Calculated properties

| Formula | Case | Functional | Remark | Segregation energy from a substitutional site in bulk Cu (negative if bound) (most stable site) [eV] |
|---|---|---|---|---|
| Mg solute at the Σ13 (510)/[001] symmetrical tilt grain boundary of fcc Cu | solute coverage of one atom per 0.98 nm² | DFT-r2SCAN | this method missed its lab check | -1.03 |